DFT results

formula  system  theory  remark  result
clean Mo(110)  reaction [C4H7O]* + Ru(tmm)(CO)3 → [C4H7O]Ru(tmm)(CO)2* + CO (Ru(tmm)(CO)3 = tricarbonyl(trimethylenemethane)ruthenium) at a full inhibitor layer of butanal (bound by butanal → C4H7O* + ½ H2; 5.9 per nm²), less one molecule per cell,, lateral cell area 1.54 nm², under 10 Pa of gas  transition-state theory on rev-vdW-DF2//r2SCAN+rVV10  not checked against measurements; from a constrained structure, not a true saddle; with estimated vibrations  decadic logarithm of the rate coefficient in s⁻¹ for reaction out of the adsorbed state at 250 °C -16.2
bare TiN(100)  TiBr4 adsorbed on a full inhibitor layer of butanethiol (bound by BuSH → C4H9S* + ½ H2; 5.6 per nm²), 1.78 nm² cell  optB88-vdW//r2SCAN+rVV10  not checked against measurements; the reference layer relaxed to a lower form  molecular adsorption energy (negative if bound) -0.51 eV
bare Cu(111)  dicarbonyl(cyclopentadienyl)(ethyl)ruthenium adsorbed on a full inhibitor layer of butanethiol (bound by BuSH → C4H9S* + ½ H2; 6.1 per nm²), less one molecule per cell,, 1.48 nm² cell, gas at 10 Pa  transition-state theory on r2SCAN+rVV10  not checked against measurements; with estimated vibrations  log10 of the equilibrium fractional coverage of the molecular (non-dissociated) precursor state at 250 °C, ignoring its reactions -9.8
amorphous SiO2 with 4.1 OH/nm²  reaction O-H* + Cu(hfac)2 → O-Cu(hfac)* + Hhfac (Cu(hfac)2 = bis(hexafluoroacetylacetonato)copper), lateral cell area 2.90 nm², under 10 Pa of gas  transition-state theory on rev-vdW-DF2//r2SCAN+rVV10  this method missed its lab check on sticking probabilities; one patch of a glass that a learned potential made; the slab has a lower form  activation energy of the reaction from the adsorbed state, from the local Arrhenius slope at 250 °C 0.78 eV; decadic logarithm of the rate coefficient in s⁻¹ for reaction out of the adsorbed state at 250 °C 4.4; log10 of the reaction probability per surface collision at 250 °C -5.0
bare CoSi2(111), ending in a Si-Co-Si trilayer  reaction C4H9S* → C4H9* + S* at a full inhibitor layer of butanethiol (bound by BuSH → C4H9S* + H*; 3.6 per nm²), 1.10 nm² cell  RPBE//r2SCAN+rVV10  r2SCAN+rVV10 missed its lab check on layers' densities and losses; the products may lie far above their lowest places  reaction energy before product desorption -0.74 eV
clean Ru(0001)  reaction [C6H5N]H* + NiCp2 → [C6H5N]Ni(C5H5)* + CpH (NiCp2 = bis(cyclopentadienyl)nickel) at a full inhibitor layer of aniline (bound by aniline → C6H6N* + ½ H2; 1.9 per nm²), less one molecule per cell,, lateral cell area 1.57 nm², under 10 Pa of gas  transition-state theory on r2SCAN+rVV10  not checked against measurements; a higher saddle may lie on the way; a spectator ligand has slipped on or left its metal; with estimated vibrations  log10 of the attempt frequency for reaction from the adsorbed state in s⁻¹ at 250 °C 13.1; decadic logarithm of the rate coefficient in s⁻¹ for reaction out of the adsorbed state at 250 °C -11.4
amorphous MoO3 slab with a surface OH density of 4.1 per nm², modeling the native oxide on molybdenum  reaction O-[C4H12NSi]* + HfCl4 → O-HfCl3* + [C4H12NSi]Cl at a full inhibitor layer of bis(dimethylamino)dimethylsilane (bound by SiMe2(NMe2)2 + H* → SiC4H12N* + C2H7N; 2.0 per nm²), less one molecule per cell,, lateral cell area 1.46 nm², under 10 Pa of gas  transition-state theory on HSE06-D3(BJ)//r2SCAN+rVV10  not checked against measurements; a surface atom is drawn up, over an unknown barrier; from a constrained structure, not a true saddle; one patch of a glass that a learned potential made; the reference layer relaxed to a lower form; with estimated vibrations  decadic logarithm of the rate coefficient in s⁻¹ for reaction out of the adsorbed state at 250 °C -4.8
amorphous WO3 with 4.1 × 10¹⁴ OH/cm² (model of W native oxide)  reaction O-H* + Hf(NMe2)4 → O-Hf(NMe2)3* + HNMe2 (Hf(NMe2)4 = tetrakis(dimethylamido)hafnium) at a full inhibitor layer of butylphosphonic acid (bound by BuPO3H2 + OH* → PC4H10O3* + H2O; 1.4 per nm²), 1.46 nm² supercell  HSE06-D3(BJ)//r2SCAN+rVV10  not checked against measurements; its electronic state is in doubt; may be too low, as electrons probably enter the slab's coarsely sampled conduction band; one patch of a glass that a learned potential made  reaction energy with the products still adsorbed, referenced to the separated reactants -1.85 eV; reaction energy between isolated reactants and isolated products -1.30 eV
amorphous HfO2 with 6.7 OH per nm²  reaction O-H* + HfCpCl3 → O-Hf(C5H5)Cl2* + HCl (HfCpCl3 = trichloro(cyclopentadienyl)hafnium) at a full inhibitor layer of butanethiol (bound by BuSH + OH* → C4H9S* + H2O; 3.3 per nm²), 1.19 nm² cell, gas at 10 Pa  transition-state theory on r2SCAN+rVV10  not checked against measurements; from a constrained structure, not a true saddle; one patch of a glass that a learned potential made; with estimated vibrations  activation energy of the reaction from the adsorbed state, from the local Arrhenius slope at 250 °C 1.07 eV; log10 of the attempt frequency for reaction from the adsorbed state in s⁻¹ at 250 °C 12.2; decadic logarithm of the rate coefficient in s⁻¹ for reaction out of the adsorbed state at 250 °C 1.9; log10 of the reaction probability per surface collision at 250 °C -4.1
clean W(110)  reaction LaCp3 → C15H14La* + H* (by C-H scission; LaCp3 = tris(cyclopentadienyl)lanthanum) at a full inhibitor layer of butanethiol (bound by BuSH → C4H9S* + ½ H2; 6.1 per nm²), lateral cell area 1.48 nm², under 10 Pa of gas  transition-state theory on optB88-vdW//r2SCAN+rVV10  not checked against measurements; from a constrained structure, not a true saddle; the inhibitors move aside, over an unknown barrier; with estimated vibrations  activation energy of the reaction from the adsorbed state, from the local Arrhenius slope at 250 °C 7.49 eV; decadic logarithm of the rate coefficient in s⁻¹ for reaction out of the adsorbed state at 250 °C -61.1; log10 of the reaction probability per surface collision at 250 °C -71.9
bare cubic TaN(100), distorted  reaction HfCp(NMe2)3 → C11H22HfN3* + H* (by C-H scission, on the surface's metal atoms; HfCp(NMe2)3 = (cyclopentadienyl)tris(dimethylamido)hafnium), 1.54 nm² cell  RPBE//r2SCAN+rVV10  r2SCAN+rVV10 missed its lab check on barriers; a structure isn't fully relaxed; includes a rearrangement of the surface; its electronic state is in doubt; the ideal slab's distortion is peculiar to this cell  ETS − EIS, with the adsorbed state as initial state (IS) 1.21 eV
wurtzite-structure (B4) CoO(0001) with 5.7 bridging OH per nm², standing in for the native oxide of cobalt  reaction HfCp(NMe2)3 → Hf(C5H5)(NMe2)2* + NMe2* (HfCp(NMe2)3 = (cyclopentadienyl)tris(dimethylamido)hafnium), 1.40 nm² supercell  r2SCAN+rVV10  -  bond distance of the new Hf-O bond in the final state 2.10 Å; bond distance of the new N-Co bond in the final state 2.01 Å